First-principles data

indium gallium aluminum nitride (In2Ga3Al3N8) in Pm, strained +2.25% in shear between [001] and [010]
functional: PBE
mean distance to the nearest neighbour: 1.947 Å
shortest distance from In to its first shell of neighbours: 2.085 Å
longest distance from In to its first shell of neighbours: 2.208 Å

BaAlSiH in P3m1, +1% biaxial strain in the (0001) plane
functional: HSE06@PBE
calculated smallest direct gap: 1.477 eV